DFT results

| Formula | Space group | Functional | Result |
|---|---|---|---|
| KH2ICl8 | P-1 | r2SCAN+rVV10 | convex hull distance ΔE_hull 26 meV per atom; E_coh 2.21 eV atom⁻¹; ρ 2.40 g/cm3; SOC-corrected formation energy -0.742 eV atom⁻¹ |
| rhenium ditelluride | P-1 | r2SCAN + spin-orbit coupling | r2SCAN gap with SOC 0.50 eV |
| TlAlBr4 | P2/c | r2SCAN+rVV10 | hole mass along an axis tilted 18° from [101] 2.0 m₀; b-axis hole effective mass 4.0 m₀; hole mass along an axis tilted 6° from [10−1] 13 m₀ |
| Cs2KZrCl6 | Fm-3m | r2SCAN+rVV10 | nearest-neighbour Zr–Cl distance 2.54 angstrom; nearest-neighbour K–Cl distance 2.92 angstrom; nearest-neighbour Cs–Cl distance 3.86 angstrom |
| AgCuPtO4 | C2/m | r2SCAN meta-GGA | Pugh's ratio B/G 3.92; longitudinal acoustic velocity 4.76 km s⁻¹; vt 2.08 km s⁻¹; mean sound velocity vm 2.35 km s⁻¹; Debye temperature (ΘD) 305 K; minimum phonon thermal conductivity 0.95 W/(m K) |
| SrRhF5 | C2/c | r2SCAN shifted to the HSE06 gap | refractive index at 589 nm for light polarized along b 1.56; refractive index at 589 nm normal to the bc plane 1.58; refractive index along the c axis at 589 nm 1.71 |
| SrMg2Bi2 | P-3m1 | r2SCAN+rVV10 | effective mass of conduction electrons within the a–b plane 0.18 m₀; electron effective mass along [001] 0.42 m₀ |
| K2La(NO3)5·2H2O | Fdd2 | r2SCAN meta-GGA | electron effective mass along [100] 8.9 m₀; electron effective mass along [001] 29 m₀ |
| Mg2Ge3O8 | C2/m | r2SCAN meta-GGA | K0 162 GPa |
| AsTe2 | C2/m | HSE06 hybrid DFT | calculated band gap 0.00 eV |
| SrAuSn | Pnma | r2SCAN meta-GGA | density of states at the Fermi energy 0.29 per eV per atom |
| C20H8F6O6 | P-1 | r2SCAN+rVV10 shifted to the HSE06 gap | n(589 nm) at 36° from c 1.50; refractive index for 589 nm light polarised at an angle of 27° to the b-axis 1.69; refractive index at 589 nm in a direction 50° from the a axis 2.05 |